formula; system; theory; remark; total electron impact ionisation cross-section at 100 eV [Å²]; total electron impact ionisation cross-section at 200 eV [Å²]; total electron impact ionisation cross-section at 500 eV [Å²]; total electron impact ionisation cross-section at 1000 eV [Å²]
gaseous [TaCl5]2; name: tantalum pentachloride dimer; binary-encounter-Bethe (BEB) theory on G0W0 levels//ωB97X-D3(BJ); not checked against measurements; 40.4; 31.2; 17.9; 10.7
gaseous CoHCl; name: chlorohydridocobalt; binary-encounter-Bethe (BEB) theory on G0W0 levels//ωB97X-D3(BJ); not checked against measurements; 7.15; 6.01; 3.80; 2.40
gaseous ScCl3(AsH3); name: (arsine)trichloroscandium; binary-encounter-Bethe (BEB) theory on G0W0 levels//ωB97X-D3(BJ); not checked against measurements; 18.0; 13.7; 7.82; 4.68
gaseous NbCl5(NHMe2); name: pentachloro(dimethylamine)niobium; binary-encounter-Bethe (BEB) theory on Hartree-Fock orbitals with an ωB97M-V threshold; not checked against measurements; 25.3; 20.0; 11.7; 7.05
gaseous Ga(NCO); name: (isocyanato)gallium; binary-encounter-Bethe (BEB) theory on G0W0 levels//ωB97X-D3(BJ); not checked against measurements; 7.99; 6.77; 4.33; 2.76
gaseous PO2Br; name: bromodioxophosphorus; binary-encounter-Bethe (BEB) theory on G0W0 levels//ωB97X-D3(BJ); not checked against measurements; 8.98; 7.35; 4.42; 2.70
gaseous AlH2(CF3); name: dihydrido(trifluoromethyl)aluminium; binary-encounter-Bethe (BEB) theory on G0W0 levels//ωB97X-D3(BJ); not checked against measurements; 8.52; 7.36; 4.66; 2.92